| Formula | Space group | Method | Misfit strain ε on Ni(001) (optimal simple match with symmetry preserved) [%] |
|---|---|---|---|
| MnCr₂Cl₆ | P4₂/mmc, No. 131 | r2SCAN+U | 4.4 |